First-principles data

We ran RPBE on LiB₂C₄(010) (Amm2) (7.9 Å film) (remark: doubtful: it includes the strain energy of another functional's geometry) and found that its surface energy γ is 3.35 J m⁻². We ran PBE on MnNiAl(112̄0) (P6₃/mmc) (6.2 Å film) and found that its average nearest-neighbor distance is 2.444 angstrom, its vertical distance between the film's topmost and bottommost nuclei is 4.380 angstrom and its minimum nearest-neighbour distance is 2.326 angstrom. We ran PBEsol on ordered Ge₀.₂₅Si₀.₇₅ (R3m) and found that its length of lattice vector a is 3.888 angstrom and its lattice constant c is 19.03 angstrom. We ran PBE on a freestanding sheet of 3R-MoSSe (R3m) (2 layers) (remark: doubtful) and found that its ionization potential is 4.28 eV. We ran PBE on Ti₃CN₂(101̄0) (P3̄m1) (7.9 Å film) and found that its surface energy γ is 2.95 J m⁻². When Pt₃Te₂ (I4/mmm) is calculated with PBE+D3(BJ), the B_0 is 72 GPa. When ordered Ga₀.₈Al₀.₂Sb (Cm) is calculated with r2SCAN, the length of lattice vector a is 7.522 angstrom, the b is 21.73 angstrom and the lattice constant c is 4.350 angstrom. When orthorhombic NiGe(110) (8.7 Å film) is calculated with PBE, the work function φ is 4.47 eV. We ran r2SCAN on a S substitutional on N in ZrNbCN (R3m) (14.3% S) and found that its length of lattice vector a is 3.243 angstrom, its lattice constant c is 16.01 angstrom, its average bond length at the dopant site (6 nearest neighbors) is 2.486 angstrom and its ΔV/V (per-atom volumes) is 3.481 %. When zircon-type LuAsO₄ is calculated with PBE, the conduction-band effective mass is 0.42 m_e. We ran PBE+D3(BJ) on a sheet of Cu2STe (P4mm) (1 layer) and found that its cleavage energy E_cl is 0.79 J m⁻². We ran LDA on α-MoSi₂(001) (15.6 Å film) and found that its work function φ is 4.61 eV. Experimentally, MoSi2 (I4/mmm) has a work function of 4.73 eV. We ran PBE on TiNbGe₄(110) (F222) (8.6 Å film) and found that its electronic DOS in a window of about ±0.2 eV centered on the Fermi energy is 0.665 states/eV per atom. When Pb substituting for In (site 1 of 3) in In3GaSe4 (P3m1) (8.33% Pb) is calculated with LDA (remark: doubtful: the moment doesn't fit the electron count, so bands are partly filled on this k-mesh), the theoretical ε(lowest unoccupied) − ε(highest occupied) is 0.000 eV. We ran SevenNet-l3i5 (machine-learned potential) on GeSiN2O (Cc) and found that its atomic volume is 13.1 Å3/atom. We ran PBEsol on c-BN and found that its theoretical bandgap energy is 4.28 eV. Measurements on BN (F-43m) find a band gap of 6.2 eV (zincblende, 298 K).